Task: estimate the PBEsol result for tetragonal ScNiNS (No. 123).
Answer: volume 13 Å³/atom

Task: estimate the r²SCAN result for monoclinic CaPtP<sub>6</sub> (No. 12) (on the lattice of SrPtP6).
Answer: shear modulus (Hill average) 25.30 GPa, Young's modulus (Hill average) 63.39 GPa, Poisson's ratio (Hill average) 0.253, longitudinal speed of sound in a polycrystal 4.364 km/s and transverse speed of sound in a polycrystal 2.510 km/s

Q: What does r²SCAN give for hexagonal Hf<sub>4</sub>InC<sub>2</sub>As (No. 187)?
A: The lattice constant a is 3.364 Å, the lattice constant c is 13.61 Å, the density is 11.55 g/cm³ and the mean distance to the nearest neighbour is 2.449 Å.

Task: estimate the HSE06 result for T′-La<sub>2</sub>CuO<sub>4</sub>.
Answer: formation energy -2.7 eV/atom

Q: What does r²SCAN give for trigonal ReCl<sub>6</sub> (No. 162)?
A: The magnetic moment is 0.1 μB/atom.

Task: estimate the GW (G0W0 from HSE06) result for tetragonal InB<sub>4</sub>PSb<sub>4</sub> (No. 82).
Answer: calculated smallest direct gap 1.728 eV

Task: estimate the SG4 result for cubic Mg<sub>6</sub>Si<sub>2</sub>NF (No. 225) (+0.8% biaxial strain in the (111) plane).
Answer: energy relative to the unstrained cell 0.862 meV/atom and mean in-plane stress, positive in tension 1.201 GPa

Task: estimate the r²SCAN result for ScNbP2 (P4/mmm).
Answer: formation energy -1.2 eV/atom

Task: estimate the PBEsol result for trigonal AgCuAu<sub>3</sub>Sn<sub>3</sub> (No. 156) (-1.5% biaxial strain in the (10-10) plane).
Answer: density of states within about 0.2 eV of the Fermi level 0.393 states/eV per atom and mean in-plane stress, positive in tension -1.144 GPa

Q: What does AM05 give for trigonal NbTi<sub>2</sub>Si<sub>2</sub>C<sub>5</sub> (No. 156)?
A: The formation energy is 0.0 eV/atom.

Q: What does HSE06+D3 give for C2Cl2FNS (P212121) (+3.6% biaxial strain in the (001) plane)?
A: The calculated smallest direct gap is 5.253 eV, the energy relative to the unstrained cell is 0.563 meV/atom and the mean in-plane stress, positive in tension is 0.262 GPa.

Task: estimate the PET-OMat-S (machine-learned potential) result for cubic ReNiSn (No. 215).
Answer: highest zone-centre vibration of the computed cell 255.1 cm⁻¹ and energy relative to the F-43m order -60.85 meV/atom

Q: What does r²SCAN give for trigonal Zr<sub>2</sub>PdAu<sub>3</sub>Al<sub>2</sub> (No. 156)?
A: The density of states within about 0.2 eV of the Fermi level is 0.489 states/eV per atom.

Q: What does PBEsol give for monoclinic Mg<sub>2</sub>TlAl<sub>2</sub> (No. 10)?
A: The lowest optical phonon at the zone centre (negative if imaginary) is 45.65 cm⁻¹.

Q: What does PET-MAD-S 1.6 (machine-learned potential) give for trigonal MgSnH<sub>6</sub> (No. 149) (remark: without LO-TO splitting)?
A: The highest zone-center phonon is 1750 cm-1.

Q: What does r²SCAN give for monoclinic HfPdNi<sub>2</sub>Si<sub>4</sub> (No. 6) (remark: doubtful: it includes the strain energy of another functional's geometry)?
A: The formation energy is -0.4 eV/atom.

Q: What does PBEsol give for trigonal NbMoN<sub>2</sub> (No. 164)?
A: The density of states within about 0.2 eV of the Fermi level is 0.393 states/eV per atom and the mean Fermi velocity is 6.105 10⁵ m/s.

Q: What does PBEsol+DMFT give for Na2MoF6 (P-31m)?
A: The largest lasting moment of a d shell in the paramagnet is 1.898 μB and the largest instantaneous moment of a d shell is 2.116 μB.

Task: estimate the HSE12 result for trigonal AuNi<sub>2</sub>InSn<sub>4</sub> (No. 164) (+1% biaxial strain in the (11-20) plane, other dimensions held).
Answer: density of states within about 0.2 eV of the Fermi level 0.342 states/eV per atom, energy relative to the unstrained cell 2.662 meV/atom and mean in-plane stress, positive in tension 2.015 GPa

Q: What does PET-OMat-S (machine-learned potential) give for rhombohedral InMgSb (No. 160) (-1.2% biaxial strain in the (0001) plane)?
A: The volume is 28 Å³/atom.

Task: estimate the LDA result for NiPdZn10 (Imm2).
Answer: calculated band gap 0.0 eV

Q: What does r²SCAN give for rhombohedral CdMoF<sub>6</sub> (No. 148) (remark: doubtful: it includes the strain energy of another functional's geometry)?
A: The formation energy is -2.6 eV/atom.

Q: What does SOGGA11 give for tetragonal Pt<sub>5</sub>Pd<sub>2</sub>Zn (No. 139) (+2.4% biaxial strain in the (100) plane, other dimensions held)?
A: The density of states within about 0.2 eV of the Fermi level is 1.076 states/eV per atom.

Q: What does PET-OMAD-S (machine-learned potential) give for RbIn2TlSe4 (P-6m2)?
A: The volume is 27 Å³/atom.

Task: estimate the r²SCAN result for orthorhombic VCrB<sub>4</sub> (No. 51).
Answer: volume 8 Å³/atom

Task: estimate the optB88-vdW result for tetragonal Pd<sub>5</sub>Ag<sub>2</sub>Te (No. 107) (+2.4% uniaxial strain along [001], other dimensions held).
Answer: density of states within about 0.2 eV of the Fermi level 0.492 states/eV per atom

Task: estimate the SevenNet-0 (machine-learned potential) result for monoclinic NiPt<sub>2</sub>Al<sub>4</sub> (No. 12).
Answer: volume 15 Å³/atom

Task: estimate the r²SCAN result for orthorhombic W<sub>2</sub>Ru<sub>5</sub>Ni (No. 38).
Answer: volume 14 Å³/atom

Task: estimate the r²SCAN+rVV10 result for orthorhombic SnO (No. 31) (-0.5% biaxial strain in the (100) plane).
Answer: hole mass (harmonic mean over directions) 0.744 m_e, energy relative to the unstrained cell 0.293 meV/atom and mean in-plane stress, positive in tension -0.205 GPa

Q: What does HSE06 give for orthorhombic NaHCl<sub>2</sub> (No. 58)?
A: The electron effective mass is 0.42 m_e.

Q: What does r²SCAN give for cubic LaFe<sub>3</sub>O<sub>4</sub> (No. 223)?
A: The density of states within about 0.4 eV of the Fermi level is 0.512 states/eV per atom, the spin polarisation near the Fermi level is -97.37 % and the largest spin moment on one atom is 3.461 μB.

Task: estimate the PBEsol result for monoclinic Cu<sub>2</sub>GaMnSe<sub>4</sub> (No. 5).
Answer: volume 21 Å³/atom